Calculated properties

| Compound | System | Functional | Remark | ΔE of reaction, isolated reactants to isolated products [eV] |
|---|---|---|---|---|
| SiO2 on Si(001) (model 2) | Si dangling bond (backed by three Si, a centre of the Pb family) near the interface, 1.2 Å into the Si from interface 2, total charge 0, reaction: Si• + H2 → Si-H + H | HISS | one path at one site in one model; the same calculation in HSE06 missed its lab check | 1.07 |
| germanium dangling bond back-bonded to three germanium atoms near the interface of GeO2 with Ge(111) | 0.9 Å into the Ge from interface 2, total charge 0, reaction: Ge• + H2 → Ge-H + H | LC-ωPBE | one path at one site in one model; not checked against measurements | 1.21 |
| Ga dangling bond with two As and one O back-bond near the Al2O3/Ga-terminated GaAs(001) interface | 0.5 Å into the GaAs from interface 2, the lower cation-terminated (001) face of GaAs against Al2O3, total charge 0, reaction: Ga• + H2 → Ga-H + H | r2SCAN+rVV10 | one path at one site in one model; not checked against measurements | 1.36 |
| a Ge dangling bond (backed by two Si and one Ge) near the interface of SiO2 on relaxed Si0.25Ge0.75(001) | 1.4 Å into the Si0.25Ge0.75 from interface 1, total charge 0, reaction: Ge• + H2 → Ge-H + H | r2SCAN+rVV10 | one path at one site in one model; the same calculation in HSE06 missed its lab check | 1.53 |
| N DB with two Ga back bonds and one Al back bond near the Si3N4/Al0.25Ga0.75N interfaces on the polar faces | 0.9 Å into the Al0.25Ga0.75N from interface 2, the N face, (000-1), of Al0.25Ga0.75N against Si3N4, total charge 0, reaction: N• + H2 → N-H + H | r2SCAN+rVV10 | one path at one site in one model; not checked against measurements | -0.18 |